When an interstitial H2 molecule in amorphous InGaZnO4 of low density (5.24 g/cm³) is calculated with DFT (r2SCAN) (remark: a learned potential made the glass; not checked against measurements), the σ of the lowest single-step Ea over void-adjacent sites (H₂ → M–H + O–H, q = 0) is 0.22 eV and the standard deviation σ over sites neighbouring voids of the smallest energy barrier for H₂ to reach another site in one jump in the 0 charge state is 0.56 eV.